Calculated properties

* low-density amorphous InGaZnO4 (5.53 g/cm³), O atom (neighbours Ga at 1.84 Å (which has 3 O), Zn at 1.95 Å (4 O), In at 2.16 Å (6 O); 3.06 Å from the defect) at an O vacancy (charge 0; the missing O was bonded to 1 In, 2 Ga and 1 Zn; nearest metals Ga at 1.7 Å, Zn at 1.8 Å, In at 2.4 Å, Ga at 2.5 Å and Ga at 3.4 Å): r²SCAN with half a core hole (remark: such values missed their lab check; a learned potential made the glass) shift of the onset of the O K-edge absorption (relative to the same atom without the defect) -0.69 eV, shift of the centroid of the O K-edge absorption (relative to the same atom without the defect) 0.13 eV